Simulation summary

Crystal, Space group, System, Method, Remark, Result
Bi at an W site in a-Ni55W45, -, avg. over sites, r²SCAN, a learned potential made the glass, QTAIM charge of Bi -0.01 e; volume of the Bader basin of Bi 19.4 Å³; m_Bi 0 μ_B; first-neighbour distance of the Bi atom 2.57 Å
HfB2 (hafnium diboride), P6/mmm, "Bi diffusion via vacancies, substituting for Hf, as a complex with a vacant Hf site", r²SCAN, -, Bader charge on Bi in the most stable configuration 0.94 e; magnetic moment of the bismuth atom in the minimum-energy configuration 0 μ_B; relaxation volume in the lowest-energy state 6.2 Å³; shortest Bi–B interatomic distance in the most stable configuration 2.45 Å; shortest Bi–Hf interatomic distance in the most stable configuration 3.00 Å
Pd2Si (palladium silicide), P-62m, "Bi substituting for Pd (Bi_Pd), most stable of the symmetry-inequivalent sites", r²SCAN, -, "q_Bader(Bi) 0.57 e; Bi site moment, m(Bi) 0 μ_B; relaxation volume ΔV_rel 19.3 Å³; nearest Bi–Pd separation 2.71 Å; nearest Bi–Si separation 3.00 Å"